Calculated properties

Mo2 Nb1 Se8 W1 (Imm2, #44), +1.5% biaxial (010) strain at constant perpendicular cell length
functional: PBE+D3(BJ)
energy relative to the unstrained structure: 5.821 meV atom⁻¹
average in-plane stress (tensile positive): 3.144 GPa

Ge1 O8 Si1 Sn2 (Cmm2, #35), uniaxial [001] strain of -1.5%
functional: GGA-PBEsol
energy relative to the unstrained structure: 3.052 meV atom⁻¹
uniaxial normal stress (compression negative): -6.215 GPa

Al2 Ga2 In1 Sb5 (R3m, #160), +3.6% shear deformation between [11$\bar{2}$0] and [1$\bar{1}$00]
functional: PET-OMat-S (machine-learned potential)
energy relative to the unstrained structure: 3.413 meV atom⁻¹
shear stress τ: 0.973 GPa

GeSiO4 (Cmmm), +2% biaxial strain in the (001) plane
functional: rigid-ion Morse (force field)
energy relative to the unstrained structure: 9.584 meV atom⁻¹
average in-plane stress (tensile positive): 8.120 GPa

ZnS (P63mc), +0.8% biaxial strain in the (0001) plane
functional: Stillinger-Weber (force field)
energy relative to the unstrained structure: 0.737 meV atom⁻¹
average in-plane stress (tensile positive): 0.742 GPa

InGaP2 (P3m1), -1.6% biaxial strain in the (0001) plane
functional: GGA-PBEsol
energy relative to the unstrained structure: 6.124 meV atom⁻¹
average in-plane stress (tensile positive): -2.686 GPa

ordered Mg$_{0.5}$Zn$_{0.5}$O (P4/mmm, #123), +3% isotropic strain within the (001) plane
functional: rigid-ion Morse (force field)
energy relative to the unstrained structure: 15.11 meV atom⁻¹
average in-plane stress (tensile positive): 8.000 GPa

As5 Ga4 In2 Sb1 (P3m1, #156), uniaxial [11$\bar{2}$0] strain of -2%
functional: r²SCAN
energy relative to the unstrained structure: 3.153 meV atom⁻¹
uniaxial normal stress (compression negative): -1.952 GPa

ZrO2 (P42/nmc), -1.5% biaxial strain in the (001) plane
functional: GGA-PBEsol
energy relative to the unstrained structure: 9.551 meV atom⁻¹
average in-plane stress (tensile positive): -8.949 GPa

C5 Ta3 W1 Zr1 (Cm, #8), -0.75% isotropic strain within the (010) plane
functional: MACE-MPA-0 (machine-learned potential)
energy relative to the unstrained structure: 2.747 meV atom⁻¹
average in-plane stress (tensile positive): -5.225 GPa

O2 Si1 (P6$_{3}$22, #182), +2.4% biaxial (0001) strain at constant perpendicular cell length
functional: SevenNet-0+D3(BJ) (machine-learned potential)
energy relative to the unstrained structure: 3.686 meV atom⁻¹
average in-plane stress (tensile positive): 1.452 GPa

Co1 Ni1 O2 (R$\bar{3}$m, #166), +2.4% biaxial (11$\bar{2}$0) strain at constant perpendicular cell length
functional: rigid-ion Morse (force field)
energy relative to the unstrained structure: 13.20 meV atom⁻¹
average in-plane stress (tensile positive): 8.857 GPa

Gd2 O7 Sn2 (Fd$\bar{3}$m, #227), -1.5% isotropic strain within the (001) plane
functional: PET-OMat-S (machine-learned potential)
energy relative to the unstrained structure: 6.158 meV atom⁻¹
average in-plane stress (tensile positive): -4.970 GPa

ordered Si$_{0.5}$Ge$_{0.5}$ (Imm2, #44), +1.6% axial strain along [100] at fixed cross-section
functional: GFN1-xTB (tight binding)
energy relative to the unstrained structure: 2.407 meV atom⁻¹
uniaxial normal stress (compression negative): 2.038 GPa

wurtzite SiC, -1.5% axial strain along [0001] at fixed cross-section
functional: non-SCC DFTB (tight binding)
energy relative to the unstrained structure: 4.055 meV atom⁻¹
uniaxial normal stress (compression negative): -8.483 GPa

chalcopyrite CuGaS$_{2}$, +2.4% biaxial (100) strain at constant perpendicular cell length
functional: GGA-PBEsol
energy relative to the unstrained structure: 11.79 meV atom⁻¹
average in-plane stress (tensile positive): 4.141 GPa